DFT results

Al3Co3Mn [#166] by r²SCAN (remark: the magnetic order is undecided) → net magnetic moment μ 0.76 μ_B/atom
Nb9O14 [#99] by r²SCAN → net magnetic moment μ 0.00 μ_B/atom
Pd2TiO6 [P42/mnm] by r2SCANh → net magnetic moment μ 0.00 μ_B/atom
SiSn2Te6 [#8] by r2SCAN+rVV10 → net magnetic moment μ 0.00 μ_B/atom
B3BiO6 [#5] by r2SCAN+rVV10 → net magnetic moment μ 0.00 μ_B/atom
Mo2Se5 [#12] by r2SCAN+rVV10 (remark: the magnetic order is undecided) → net magnetic moment μ 0.02 μ_B/atom
LaN4Ta5 [#10] by r²SCAN → net magnetic moment μ 0.00 μ_B/atom
CuLi5O3 [#156] by r²SCAN → net magnetic moment μ 0.00 μ_B/atom
Bi3Ir3O14RhZr [#5] by r²SCAN (remark: the magnetic order is undecided) → net magnetic moment μ 0.02 μ_B/atom
Ag2GaInSe4 [#82] by r2SCAN+rVV10 → net magnetic moment μ 0.00 μ_B/atom
Li9Fe10Se12S8 [I-4] by r2SCAN+rVV10 (remark: the magnetic order is undecided) → net magnetic moment μ 0.00 μ_B/atom
MoNb2O6 [#60] by r²SCAN → net magnetic moment μ 0.00 μ_B/atom
majindeite (Mg2Mo3O8) by HSE → net magnetic moment μ 0.00 μ_B/atom
InNi2Pd4 [#65] by GGA-PBEsol (remark: the magnetic order is undecided) → net magnetic moment μ 0.00 μ_B/atom
CoFeMn4N4 [#65] by r²SCAN → net magnetic moment μ 0.00 μ_B/atom
LiB3O2N2 [P-4m2] by r²SCAN → net magnetic moment μ 0.00 μ_B/atom